1. TaSe2 in C2/m: r2SCAN+rVV10 hole eff. mass (b direction) 0.52 m_e, hole effective mass at 8° from the normal to the bc plane 0.69 m_e, effective hole mass along a direction tilted 8° from the c axis 5.2 m_e
2. LaCr(AsO4)2 in P-3m1: r2SCAN+U hole effective mass mh* in the (001) plane 5.0 m_e
3. KIBr in C2/m: r2SCAN+rVV10 hole eff. mass (b direction) 0.73 m_e, effective hole mass along a direction 13° from the a axis 17 m_e
4. Pr5Si2O8(SeO3)3F in P-1: r²SCAN hole effective mass at 10° from [01−1] 2.8 m_e, effective hole mass along a direction 8° from the a axis 9.6 m_e
5. LaAuSe2 in Pbcm: r2SCAN+rVV10 hole effective mass along a 0.55 m_e, hole effective mass along the c axis 1.2 m_e, hole eff. mass (b direction) 2.3 m_e
6. NaNdSiS4 in P21/m: r²SCAN hole eff. mass (b direction) 0.45 m_e, hole effective mass at 2 degrees from the direction perpendicular to the ab plane 2.8 m_e, effective hole mass along a direction 2° from the a axis 3.4 m_e
7. SrPdO3 in C2221: r²SCAN hole effective mass along the c axis 3.6 m_e, hole eff. mass (b direction) 7.3 m_e, hole effective mass along a 8.2 m_e
8. Ti3O5 in P1: r2SCAN+U hole effective mass mh* at 18° from the b* axis 7.3 m_e, effective hole mass along a direction 17° from the a axis 45 m_e
9. C9H12N8 in P-1: r2SCAN+rVV10 effective hole mass along a direction 7° from the a axis 10 m_e, hole effective mass at 3° from [01−1] 25 m_e
10. Sr3CaI8 in R-3m: r2SCAN+rVV10 hole effective mass mh* in the (001) plane 1.8 m_e, hole effective mass along the c axis 0.49 m_e
11. K3PmEr2Te6 in C2/m: r2SCAN+rVV10 hole effective mass along a 0.37 m_e, hole eff. mass (b direction) 0.38 m_e, mh* (⊥ ab plane) 2.2 m_e
12. LiCuNpS3 in Cmcm: r²SCAN hole effective mass along a 2.5 m_e, hole eff. mass (b direction) 7.8 m_e, hole effective mass along the c axis 9.6 m_e
13. CaAg2NpCl8 in P2/m: r2SCAN+rVV10 hole eff. mass (b direction) 1.1 m_e, hole effective mass at 3° from [101] 3.0 m_e
14. Fe2CrO5 in C2/c: r2SCAN+U hole eff. mass (b direction) 3.3 m_e, hole effective mass at 10 degrees from the direction perpendicular to the ab plane 5.0 m_e, effective hole mass along a direction 10° from the a axis 14 m_e
15. Hf2CoIrSb2 in Pm: r²SCAN hole eff. mass (b direction) 0.54 m_e, effective hole mass along a direction 2° from the a axis 0.68 m_e, hole effective mass at 2 degrees from the direction perpendicular to the ab plane 5.3 m_e
16. BiScO3 in R3m: r²SCAN hole effective mass mh* in the (001) plane 1.4 m_e, hole effective mass along the c axis 2.9 m_e
17. C21H14N4 in P-1: r2SCAN+rVV10 effective hole mass along a direction 8° from the a axis 3.9 m_e, hole effective mass mh* at 15° from the b* axis 10 m_e
18. C12H34Gd2N2O26P4 in P-1: r2SCAN+rVV10 effective hole mass mh parallel to [011] 25 m_e
19. NaScS2 in R-3m: r²SCAN hole effective mass mh* in the (001) plane 0.52 m_e, hole effective mass along the c axis 5.6 m_e
20. Tl2CdInCl5 in Immm: r2SCAN+rVV10 hole effective mass along the c axis 0.42 m_e, hole eff. mass (b direction) 1.1 m_e, hole effective mass along a 6.0 m_e
21. Tl2Ag2PtO6 in C2/m: r²SCAN effective hole mass mh parallel to [101] 1.8 m_e, hole eff. mass (b direction) 3.6 m_e, hole effective mass at 3° from [10−1] 3.8 m_e
22. LiBeP in P4/nmm: r²SCAN hole effective mass mh* in the (001) plane 0.30 m_e, hole effective mass along the c axis 0.98 m_e
23. MnSn2F11 in C2: r2SCAN+U hole eff. mass (b direction) 23 m_e, effective hole mass along a direction tilted 13° from the c axis 36 m_e, hole effective mass at 13° from the normal to the bc plane 49 m_e
24. Ag2CuP2O7 in C2/c: r²SCAN hole eff. mass (b direction) 2.1 m_e, hole effective mass at 19 degrees from the direction perpendicular to the ab plane 2.4 m_e, effective hole mass along a direction 19° from the a axis 3.3 m_e